formula & space group & case & theory & cell volume per atom [Å³/atom] \\
\hline
Ba$_2$PbTiO$_6$ & Fm$\bar{3}$m & +2% isotropic strain within the (001) plane & GGA-PBEsol & 14.4 \\
ordered Mg$_{0.5}$Hg$_{0.5}$Se & I$\bar{4}$2d & - & r²SCANh & 27.6 \\